Computed values

Ni2GeO4 [Fd-3m], Br substituting for O, 1 in 16 | PBEsol+U | net spin magnetic moment per cell: 15.08 Bohr magnetons | largest local magnetic moment (spin contribution): 1.782 Bohr magnetons
ZnReF₆ [R-3, No. 148], Al_Zn, site fraction 1/4 | r²SCAN | net spin magnetic moment per cell: 11 Bohr magnetons | largest local magnetic moment (spin contribution): 1.783 Bohr magnetons